Simulation summary

Q: What does HSE06 hybrid DFT give for SbGaO3 [Pnma]?
A: The calculated E_g (direct) is 3.339 eV and the median optical transition energy E_med is 7.377 eV.

Q: What does SCAN0 give for C5H8BrIN2OTe [P-1]?
A: The calculated E_g (direct) is 3.665 eV.

Q: What does HSE06 hybrid DFT give for InGeTe3 [P-31m] (under biaxial strain of -0.5% in the (0001) plane)?
A: The calculated E_g (direct) is 1.127 eV.

Task: estimate the HSE06 hybrid DFT result for CuRb4CsSb2 [R-3m] ([0001]–[1-100] shear strain: +2.25%).
Answer: calculated E_g (direct) 1.630 eV, strain energy E_s -0.618 meV per atom and shear stress τ 0.037 GPa

Task: estimate the HSE06 hybrid DFT result for BaSbH [P1].
Answer: calculated E_g (direct) 1.046 eV

Task: estimate the M06-2X result for CS14 [R-3m].
Answer: calculated E_g (direct) 6.117 eV

Q: What does M08-SO give for HfSrSe3 [Cmcm]?
A: The calculated E_g (direct) is 3.259 eV.

Q: What does r2SCAN0 give for Ag6TeO6 [R-3]?
A: The calculated E_g (direct) is 2.749 eV.

Task: estimate the DFT-LDA result for WIn6O12 [R-3] (+3.6% axial strain in the [0001] direction).
Answer: calculated E_g (direct) 1.962 eV

Task: estimate the GW (G₀W₀@r2SCAN) result for ZnCd6MgS8 [P-42m] (at p = 4 GPa).
Answer: calculated E_g (direct) 2.817 eV

Q: What does r2SCAN0 give for BaNaBiS3 [P21/m]?
A: The calculated E_g (direct) is 2.819 eV.

Task: estimate the evGW0@r2SCAN result for AgCsS3 [C2/c].
Answer: calculated E_g (direct) 3.472 eV

Q: What does DFT-LDA give for Na2Nb2Se3Te [P3m1]?
A: The calculated E_g (direct) is 0.944 eV.

Q: What does r2SCAN meta-GGA give for Cd5Mg2STe6 [Cm] (-1% axial strain in the [010] direction)?
A: The calculated E_g (direct) is 1.365 eV.

Q: What does r2SCAN+rVV10 give for Ta2BaK2O7 [I4/mmm] (at the lattice parameters of K2SrTa2O7)?
A: The calculated E_g (direct) is 2.910 eV.

Q: What does B3PW91 give for Cs2PbF2Br4 [C2/m] (on the lattice of Cs2SnF2Br4)?
A: The calculated E_g (direct) is 2.745 eV.

In the lab, GaP0.5As0.5 (alloy, F-43m) shows a smallest direct gap of 2.04 eV (polycrystal, 1e+17 carriers per cm³, 300 K, electroreflectance).
Task: estimate the GW (G₀W₀@HSE06) result for Ga2AsP [Pmc21].
Answer: calculated E_g (direct) 2.023 eV

Q: What does DFT (PBEsol) give for SbPTe2S4 [P1] (on the lattice of AsPTe2S4)?
A: The calculated E_g (direct) is 0.748 eV.

Task: estimate the DFT (PBEsol) result for GaCoMgO4 [Imma] (remark: doubtful: two programs disagree under PBEsol).
Answer: calculated E_g (direct) 0.210 eV

Q: What does HSE06 hybrid DFT give for NbHfSrLiO6 [F-43m]?
A: The calculated E_g (direct) is 4.020 eV.

Q: What does HSE06 hybrid DFT give for TaCsAs2O8 [C2/m] (under biaxial strain of +1% in the (010) plane)?
A: The calculated E_g (direct) is 5.127 eV, the strain energy E_s is 0.142 meV per atom and the mean in-plane stress σ_∥ (positive = tensile) is 0.398 GPa.

Q: What does CAM-B3LYP give for K2CsCl3 [P-3m1]?
A: The calculated E_g (direct) is 9.197 eV.

Task: estimate the DD-r2SCANH result for AlScGa4Y2N8 [Amm2].
Answer: calculated E_g (direct) 3.378 eV and median optical transition energy E_med 7.678 eV

Task: estimate the DFT (PBEsol) result for ScSiGeTaO8 [I-4m2] (+2.4% biaxial strain in the (001) plane, other dimensions held).
Answer: calculated E_g (direct) 3.873 eV